N12-SX predicts that a sheet of MgSb2F8 (C2/m) (2 layers) has a valence band maximum below the vacuum level of 7.4 eV.
MACE-MPA-0 (machine-learned potential) predicts that the (001) surface plane of YCoAl2 (Cmcm) (10.5 Å film) has a surface energy σ of 1.6 J m-2.
EAM (force field) predicts that Ni6Co5Pt (Pm) has a mean atomic volume of 11 Å³ per atom.
HSE06 predicts that V_Ge^{0} in Ti3Ta2Ge3 (P63/mcm) (32-atom cell) has a density of states within about 0.4 eV of the Fermi energy of 0.476 states/eV per atom.
PBEsol gives K_Sr (9-fold site) in Sr5Ag2Zn (Fmmm) (1 in 20) a density of states within about 0.4 eV of the Fermi energy of 0.755 states/eV per atom.
DD-RSH-CAM predicts that N_P in Al4PAsSb2 (Pmm2) (1 in 4) has a calculated maximum gap around the Fermi energy of 0.587 eV and a calculated HOMO-LUMO gap of 0.587 eV.
LDA predicts that Au substituting for Ag in TaCo4Ag (F-43m) (1 in 4) has a density of states within about 0.4 eV of the Fermi energy of 1.387 states/eV per atom, a degree of spin polarisation around EF of -38.33 %, a net spin magnetic moment per cell of 8.881 μ_B and a maximum atom-resolved spin moment of 0.637 μ_B.
PBEsol predicts that Ra2PbTeO6 (Fm-3m) has an incompressibility of 108 GPa.
r²SCAN gives a neutral Ni-on-Sb antisite (site 2 of 3) in La2NiCdSb4 (P-4m2) (32-atom cell) a mean radial displacement of the defect's first coordination shell (positive outward) of -0.151 Å and a maximum host-atom displacement of 0.335 Å.
PBEsol gives the (001) surface plane of Pt5Cu6Zn (Immm) (17.1 Å film) a density of states within about 0.2 eV of the Fermi energy of 0.520 states/eV per atom.
PBEsol predicts that Ca substituting for Sr in SrMg5 (P6/mmm) (1 in 12) has a density of states within about 0.4 eV of the Fermi energy of 0.591 states/eV per atom.
HSE06 gives the (100) surface plane of Ru5Rh (C2/m) (12.3 Å film) a density of states within about 0.2 eV of the Fermi energy of 0.785 states/eV per atom.
HSE06 gives magnesium silicide (Pnma) (remark: doubtful: it includes the strain energy of another functional's geometry) a ΔEf of -0.1 eV atom⁻¹. As measured, Mg2Si (cubic, Fm-3m) has a formation enthalpy of -63.59 kJ/mol.
PBEsol predicts that CoAsP (P21/c) (remark: doubtful: two programs disagree under PBEsol) has a refractive index at a wavelength of 589 nm of 5.702 and an extinction coefficient κ (λ = 589 nm) of 1.857.
HSE06 predicts that Sr5CaSSe3Te2 (Cm) has a mean atomic volume of 32 Å³ per atom.
optB88-vdW gives P_O (3-fold site) in ordered Hf0.75Ti0.25O2 (P-43m) (1 in 16) (remark: doubtful: it includes the strain energy of another functional's geometry) a substitutional energy of 8.6 eV.